DFT results

MgAg3In3 (R-3), (10-11)-oriented surface, 12.7 Å film | HSE06 | work function: 4.0 eV
MgNi2In (P6_3/mmc), (10-10)-oriented surface, 11.1 Å film | optB86b-vdW (remark: doubtful: it includes the strain energy of another functional's geometry) | surface energy: 1.8 J/m²
BaZnO2 (Pna2_1), (100)-oriented surface, 9.5 Å film | GAM | ionization potential: 2.7 eV
SrRhZnIn (R3m), (11-20)-oriented surface, 8.8 Å film | r2SCAN+D3(BJ) | work function: 3.4 eV